DFT results

HSE06 on r2SCAN geometries run on hexagonal ZnO (P6_3mc), Hg replacing Zn at a mixed edge–screw threading dislocation with an a+c Burgers vector, b = (1/3)⟨11-23⟩, u = [0001], gliding on (1-100), lowest-energy core of those found, linear defect density 1/(10.4 Å) (remark: the same calculation in r2SCAN missed its lab check in Si; may not be converged with the cell's size) finished: Eb to the dislocation (q = 0, Eb > 0 attractive) = 0.80 eV
r2SCAN+rVV10 run on Hf0.5Zr0.5O2:(Sc,Mo) in the polar Pca2₁ phase, on 12.5% and 6.25% of cation sites respectively, 0 GPa, Hf13Zr13Sc4Mo2O64 quasirandom supercell, single configuration (remark: not checked against measurements) finished: Hill-averaged bulk modulus = 188 GPa, VRH shear modulus = 102 GPa
rev-vdW-DF2 run on pristine Ru(0001) slab, band of the bend of SiH bonded to three Ru (mixed with the antisymmetric stretch of H bonded to Ru and Si; the lower in wavenumber of 2 such; 2 modes per cell) at the reacting site before the step SiH3* → SiH2* + H* (earlier: SiH4 dissociates at its bond to H), 1.0 nm² supercell (remark: such values missed their lab check in r2SCAN+rVV10; other bonds also changed, which the equation doesn't show) finished: intensity-weighted average harmonic wavenumber = 481 cm^-1
DFT (r2SCAN) run on non-crystalline In–Ga–Zn oxide with [In]:[Ga]:[Zn] = 1:3:6, Zn atom (bonded to 4 O; 2.90 Å from the defect) at interstitial H (charge -1; as H on metal; nearest metals Zn at 1.7 Å, Ga at 1.7 Å, Zn at 2.5 Å, Zn at 2.9 Å and Zn at 3.1 Å) (remark: not checked against measurements; a learned potential made the glass; usually not the lowest form at this charge; without the cell's charged background, about 0.2 eV higher per unit of positive charge; with the core hole its sign may differ) finished: ΔEB(Zn 1s, initial state) with respect to the pristine-film Zn average = -0.22 eV, Zn 1s binding energy shift without final-state effects, relative to the same atom in the absence of the defect = -0.07 eV